First-principles data

At the r²SCAN on r²SCAN+rVV10 geometries level, a vacancy of O at the 180° domain wall on (110) in polar orthorhombic (Pca21) Hf0.5Zr0.5O2 (with the tetragonal pattern reversed and the polar layers in register, cations ordered in planes that alternate along c, charge +2, defect at (0.25, 0.75, 0.25) of the non-polar parent's cell, 3-fold O site, one defect per 74 Å² of wall) (remark: not checked against measurements; uncorrected for its images' field, which can attract the wall) shows a binding energy to the wall (positive if they attract) of 0.851 eV and a size of its energy difference between the two domains of 0.000 eV.